Calculated properties

Formula	Space group	Theory	Result
AlIn₃PSb₃	P3m1	PET-MAD-S 1.6 (machine-learned potential)	VRH shear modulus G 22.38 GPa; VRH Young's modulus 58.31 GPa; C11 77.10 GPa; C12 34.66 GPa; C13 29.93 GPa; C33 101.8 GPa
HgMgTe₂	C2/m	PBEsol	VRH shear modulus G 10.78 GPa; VRH Young's modulus 27.77 GPa; ν (Hill average) 0.288; polycrystalline longitudinal sound velocity 2.285 km s⁻¹; polycrystalline shear wave velocity 1.247 km s⁻¹; Debye temperature (elastic) 135.2 K